First-principles data

Formula  Symmetry  Method  Remark  Energy of formation [eV per atom]
CoGaMn2  P4mm  LDA  doubtful: it includes the strain energy of another functional's geometry  0.19
NaSnH  Ama2  PBEsol  -  -0.10